1T-TaS₂, Pb incorporated on the Ta sublattice (Pb_Ta), doped with 11.1% lead / optB88-vdW (remark: doubtful: the cells may differ in a second way, such as a distortion that only some of them made, so their differences needn't come from the stated change) / mean density of states in a window of roughly ±0.4 eV centred on EF 0.391 states/eV per atom
monoclinic intermetallic Ba₂Ag₂Sn in C2/c, (010) slab, 9.4-Å-thick slab / HSEsol / calculated energy gap 0.00 eV
orthorhombic intermetallic YRhPt in Imma, neutral vacant Rh site (Va_Rh), 36-atom cell, chemical potentials of the pure elements / BEEF-vdW (remark: doubtful: it includes the strain energy of another functional's geometry) / defect formation energy 1.80 eV
tetragonal sodium silver gallium telluride (NaAgGa₂Te₄) in I-42m / PET-OMat-S+D3(BJ) (machine-learned potential) / single-crystal elastic constant C44 3.61 GPa / Γ-point frequency of the computational cell's topmost phonon branch 227.2 cm-1 / polycrystalline Poisson's ratio ν (Hill average) 0.412 / longitudinal wave velocity of the polycrystalline aggregate 2.962 km s⁻¹ / vt (polycrystal) 1.145 km s⁻¹ / Debye temperature from elastic constants 122.0 K
Ca2CdO3, (001) film, about 10 Å thick ({110} on the underlying cubic axes), with Mg for the outermost Ca / r2SCAN / IP 4.65 eV
rhombohedral platinum gold antimonide (Pt₃AuSb₈) in R-3, (0001) slab, 7.5-Å-thick slab / r2SCAN+SOC / E_vac − EF 4.73 eV
zinc-blende CdS in F-43m / PET-OMat-S (machine-learned potential) / longitudinal wave velocity of the polycrystalline aggregate 4.122 km s⁻¹ / vt (polycrystal) 1.998 km s⁻¹ / Debye temperature from elastic constants 225.2 K [experimental value: CdS (P63mc): longitudinal speed of sound 4.5 km/s (300 K), transverse speed of sound 1.79 km/s; CdS (wurtzite, P63mc): Debye temperature 215 K (calorimetric, low-temperature limit)]
monoclinic scandium gold selenide (Sc₄AuSe₃) in P2/c, (110) slab, 9.8-Å-thick slab / HSE06 / mean density of states in a window of roughly ±0.2 eV centred on EF 0.427 states/eV per atom
triclinic hafnium zirconium nitride (HfZr₄N) in P-1, (110) slab, 11.1-Å-thick slab / PET-OMAD-S (machine-learned potential) / surface energy σ 1.77 J/m^2
BaBePH in P3m1, (11-20) surface, 6.0 Å film / HSE06 / slab thickness d between the centres of the outermost atoms 5.784 Å / shortest nearest-neighbor distance 1.421 Å
tetragonal lanthanum ruthenium iridium boride (LaRuIrB₂) in I-4m2, (100) slab, 5.9-Å-thick slab / r2SCAN+SOC (remark: doubtful) / mean density of states in a window of roughly ±0.2 eV centred on EF 0.557 states/eV per atom
monoclinic cesium platinum phosphide (Cs₂PtP₂) in C2/c, Se incorporated on the P sublattice (Se_P), 1 out of 12 / AM05 / calculated maximum gap around the Fermi energy 0.402 eV / calculated occupied-unoccupied gap 0.106 eV
Ta5Mo in P-3m1 / PET-OMat-S (machine-learned potential) / lowest Γ-point phonon frequency excluding acoustic modes (imaginary reported as negative) 95.83 cm-1
rhombohedral intermetallic Rh₂AgSn₄ in R-3m, Fe incorporated on the Rh sublattice (Fe_Rh), 1 out of 8 / r2SCAN / lattice parameter a 4.286 Å / c 27.98 Å / average distance from the impurity site to the 8 nearest atoms 2.710 Å / relative change in volume per atom 0.018 %
A15 V₃Pt, W incorporated on the Pt sublattice (W_Pt), 1 out of 8 / vdW-DF2 / substitution energy 0.84 eV
cubic manganese germanide (Mn₅Ge₃) in Im-3m / TM (remark: doubtful: it includes the strain energy of another functional's geometry) / formation energy from the elements -0.16 eV per atom
rhombohedral intermetallic Sr₃Rh₂Zn in R-3c / HSE06 / mean density of states in a window of roughly ±0.4 eV centred on EF 0.347 states/eV per atom
ZrMnGe in Pnma, (010) surface, 3.7 Å film / PBEsol+SOC / net magnetic moment μ 0.90 μB per atom
cuprite Cu₂O, Mo incorporated on the Cu sublattice (Mo_Cu), 1 out of 32 / r2SCANh (remark: doubtful: the run may have ended in a false, metastable or unconverged electronic or spin state) / calculated maximum gap around the Fermi energy 0.722 eV / calculated occupied-unoccupied gap 0.722 eV / M_tot per cell 1 Bohr magnetons / highest spin magnetic moment among all atomic sites 0.215 Bohr magnetons [experimental value: undoped Cu2O (Pn-3m): band gap 2.1 eV (direct)]
L12 NbRu₃, Zr incorporated on the Ru sublattice (Zr_Ru), 1 out of 24 / r2SCAN / mean density of states in a window of roughly ±0.4 eV centred on EF 1.038 states/eV per atom
Hf2IrPd in Cmcm / optB88-vdW / mean density of states in a window of roughly ±0.2 eV centred on EF 0.683 states/eV per atom
monoclinic Br2 Cl1 I1 in C2/m / HSE06+D3(BJ) / calculated energy gap 2.02 eV
orthorhombic intermetallic SrCa₂Ir in Cmcm, (001) slab, 9.2-Å-thick slab / HSE06 / E_vac − EF 2.84 eV
tetragonal intermetallic Ti₂PdCu₂ in P4/nmm, (110) slab, 4.5-Å-thick slab / HSE06 / E_vac − EF 4.20 eV
tetragonal Ge1 O4 Sr2 in I4/mmm, neutral vacant O site (Va_O) (next to 2 Ge), 35-site supercell / PBE0 / calculated maximum gap around the Fermi energy 3.662 eV / calculated occupied-unoccupied gap 3.662 eV
Zr4MoIn3 in P4/mmm, neutral Mo-on-Zr antisite (12-fold site), 32-atom cell / r2SCAN / average nearest-neighbor outward relaxation at the defect site -0.075 Å / maximum host-atom displacement 0.258 Å
orthorhombic cobalt nitride (Co₂N) in Pnnm, (100) slab, 4.2-Å-thick slab / TASK / net magnetic moment μ 1.34 μB per atom
tetragonal Au1 Cu2 S4 Si1 in I-42m, neutral vacant Si site (Va_Si), 32-atom cell, chemical potentials of the pure elements / r2SCAN+SOC (remark: doubtful: it includes the strain energy of another functional's geometry) / defect formation energy 3.94 eV
rhombohedral Al1 As4 Ga7 P4 in R3m, neutral vacant As site (Va_As) (site 1 of 4), 48-site supercell / r2SCAN / average nearest-neighbor outward relaxation at the defect site -0.244 Å / maximum host-atom displacement 0.383 Å
orthorhombic N2 O1 Ta1 Y1 in Pmc2₁ / PBEsol (remark: doubtful) / harmonic mean of the directional hole effective masses 2.158 m_0
AgAt in F-43m, (110) surface, 11.7 Å film / r2SCAN (remark: doubtful: the cells may differ in a second way, such as a distortion that only some of them made, so their differences needn't come from the stated change) / calculated minimum direct energy gap 1.278 eV
Sr3SSe2 in Immm / PBEsol (remark: without LO-TO splitting) / ω_max(Γ) 202 cm-1